Calculated properties

Task: estimate the LAK on r2SCAN geometries result for a Zn atom (bonded to 5 O at 1.94 to 2.41 Å) in amorphous indium gallium zinc oxide with an atomic ratio of In:Ga:Zn = 1:3:2 (defect-free, melt-quenched sample 5) (remark: such values missed their lab check; a learned potential made the glass).
Answer: QCC C_Q for Zn-67 20.4 MHz

Task: estimate the rev-vdW-DF2 result for bulk solid Hf(NO3)4 (molecular crystal, sp. gr. P21/c, Z(primitive) = 4, assumed isotypic with the Ti analogue) (remark: this method missed its lab check on differences between like compounds; probably too high, as the crystal has no thermal expansion or disorder).
Answer: entropy change on sublimation at 298 K and 1 bar 210 J/(mol K)

Q: What does r2SCAN-D4//ωB97X-D3(BJ) give for O⁻ formation from gaseous ReO2(OH) by electron-induced ion-pair dissociation, leaving ReO(OH)⁺ (remark: not checked against measurements)?
A: The reaction threshold energy from thermochemistry at 0 K is 13.97 eV.

Task: estimate the DLPNO-CCSD(T)/CBS//B3LYP-D4 plus ωB97M-V/SMD solvation result for the reaction H2O + Si(OH)3(OAs(OH)2) → As(OH)3 + Si(OH)4 in aqueous solution (in pure water, 1 M undissociated molecules, continuum solvation only) (remark: checked against only a few measurements).
Answer: reaction free energy at 25 °C -7.4 kJ mol⁻¹